First-principles data

## reaction MoH2Cp2* → MoHCp2* + H* on Si-terminated hexagonal MoSi2(10-11)
r2SCAN+rVV10//rev-vdW-DF2 results
remark: this method puts whole depositions too far uphill; the surface itself rearranges
reaction energy (each species adsorbed separately): -1.46 eV

## hydroxylated hexagonal La$_{2}$O$_{3}$(0001) (10.0 OH/nm²), surface O atom (bonded to 2 La, and to Zr of the adsorbate; level with the adsorbate-free surface's top heavy atom) beside the adsorbed product of the step O-H* + ZrCp(NMe2)3 → O-Zr(C5H5)(NMe2)2* + HNMe2, areal coverage of 0.83 per square nanometer
r2SCAN ΔSCF on r2SCAN+rVV10 geometries results
remark: its lab check passed, but had no case like this; one of several forms of this termination; the surface is metastable, as it has a lower form; the product may have lower forms; a little less sure, as it converged slowly
core-level O 1s binding energy (from the vacuum level of the adsorbate-free surface, calibrated to one measured line): 532.71 eV

## Ir(111)-(2×2)-O (θ = 1/4, fcc sites), surface O atom (bonded to H, and to Si of the adsorbate; 1.8 Å above the adsorbate-free surface's top heavy atom) beside reacted SiH3Cl (split into ClSi (on Ir and O), 2 × H (on Ir) and OH (with O from the slab, with no bond to the surface)), areal coverage of 0.98 per square nanometer
PBEsol ΔSCF on r2SCAN+rVV10 geometries results
remark: its lab check passed, but had no case like this; other products may be lower
core-level O 1s binding energy (from the Fermi level, calibrated to one measured line): 531.35 eV

## gas-phase dissociation Al(EtCp)Me⁺ → AlMe + EtCp⁺
ωB97M-V//ωB97X-D3(BJ) results
remark: not checked against measurements; a ground state's spin is unsure
dissociation energy at 0 K: 5.02 eV

## V_W–V_S divacancy in free-standing monolayer 2H-WS$_{2}$
r2SCAN+rVV10 results
most stable charge with Fermi level in mid gap: 0.00 e

## a-InGaZnO (In:Ga:Zn = 5:1:3), O atom (bonded to 2 In and 2 Zn; 2.90 Å from the defect) at interstitial H (charge -1; as a hydroxyl; nearest metals Zn at 2.4 Å, In at 2.6 Å, Zn at 2.6 Å, In at 2.7 Å and Zn at 2.9 Å)
LAK on r2SCAN geometries results
remark: such values missed their lab check; a learned potential made the glass; it may ionize in a larger cell; metals trap two of the electrons, and in HSE06 such forms are almost never as stable as charge +1; includes a lasting rearrangement of the glass
quadrupole coupling C_Q of ¹⁷O: -1.88 MHz

## α-cristobalite SiO2(101) with 4.9 single silanols per nm², Mo atom (in Cl2MoO; bonded to O and 2 Cl, and to 2 O of the surface) of the adsorbed product of the step O-MoOCl3* + H → O-MoOCl2* + HCl (earlier: MoOCl4 binds at O-H and loses Cl as HCl), coverage 0.61 per nm²
r2SCAN on r2SCAN+rVV10 geometries results
remark: the product may have lower forms
Bader charge of Mo (ground state): 2.31 e
Bader charge of Mo (with the core hole, counting its charge): 2.10 e
local spin moment of Mo (ground state): 0.83 μB
local spin moment of Mo (with the core hole): 0.69 μB
adsorbate's gain of Bader electrons with the core hole (which overstates the charge transfer): 0.37

## Si0.5Ge0.5(100)-(2×1), with one H on each dimer atom, C atom (in C4H12HfO4; bonded to 3 H and O; C-O 1.40 Å; one of 3 alike) of reacted Hf(OMe)4 (inserted into a surface Ge-Si bond), coverage 0.82 per nm²
r2SCAN on r2SCAN+rVV10 geometries results
remark: one random arrangement of the alloy; other products may be lower
Bader charge of C (ground state): 0.55 e
Bader charge of C (with the core hole, counting its charge): -0.52 e
adsorbate's gain of Bader electrons with the core hole (which overstates the charge transfer): 0.12
range of the initial-state C 1s shifts over the like atoms (highest less lowest): 0.31 eV